DFT results

With HSE06 + SOC, we obtain for n-type carriers in alpha-La2W2O9 a thermopower S with 1e+18 carriers/cm³ at 300 K of -661 μV/K, a thermopower S with 1e+19 carriers/cm³ at 300 K of -463 μV/K, a thermopower S with 1e+20 carriers/cm³ at 300 K of -268 μV/K and a thermopower S with 1e+21 carriers/cm³ at 300 K of -88 μV/K.
Calculations on electrons in SrLaGa3O7 (Cmm2) with r2SCAN + SOC yield a thermopower S with 1e+18 carriers/cm³ at 900 K of -521 μV/K, a thermopower S with 1e+19 carriers/cm³ at 900 K of -325 μV/K and a thermopower S with 1e+20 carriers/cm³ at 900 K of -146 μV/K.